Simulation summary

BaCaTi2O6 (Pmm2)
functional: DFT-PBEsol
remark: without LO-TO splitting
maximum zone-center phonon frequency (no LO-TO splitting): 784 1/cm